Within r²SCAN+rVV10, NbTaCu6Te8 (P-4m2, #115) is found to have a mean vibrational wavenumber of the Cu sublattice of 139 cm^-1, a mean vibrational wavenumber of the Ta sublattice of 146 cm^-1, a mean vibrational wavenumber of the Nb sublattice of 210 cm^-1 and a mean vibrational wavenumber of the Te sublattice of 122 cm^-1.